First-principles data

N dangling bond (backed by three Ga) near the interface of Al$_2$O$_3$ on Al$_{0.25}$Ga$_{0.75}$N(0001), 1.0 Å into the Al0.25Ga0.75N from interface 2, the N face, (000-1), of Al0.25Ga0.75N against Al2O3, total charge +1, reaction: among the atoms of N-H + H on an anion, a step that breaks N-H and O-H and forms N-H and O-H; r2SCAN meta-GGA (remark: one path at one site in one model; a more direct path may be much lower; a higher saddle may be missing; not checked against measurements); forward barrier height 2.18 eV; reverse barrier 2.18 eV